At the r2SCAN level, the (20-21) face of Au2Na3RhSn3 (P-62m) shows a specific surface energy of 0.64 J m⁻². At the r2SCAN level, the (011) face of ThMo2O8 (thorium molybdate) (P2_12_12_1) shows a specific surface energy of 0.56 J m⁻². At the r2SCAN level, the (110) face of AgAlS4Sn (I-4) shows a specific surface energy of 0.57 J m⁻². At the r²SCAN+rVV10 level, the (120) face of ordered In0.5Ga0.5N (Pmc2_1) shows a specific surface energy of 1.86 J m⁻². At the r2SCAN level, the (110) face of Mg3NSb (Pm-3m) shows a specific surface energy of 1.08 J m⁻². According to r2SCAN, the (010) face of CO2Ta2Ti (Amm2) has a specific surface energy of 2.09 J m⁻². At the r2SCAN level, the (001) face of Pt2Zn (Pnma) shows a specific surface energy of 1.74 J m⁻². At the r2SCAN level, the (11-21) face of Fe2P-type GePt2 (alt. termination) (remark: perhaps lowered by a distortion) shows a specific surface energy of 1.22 J m⁻².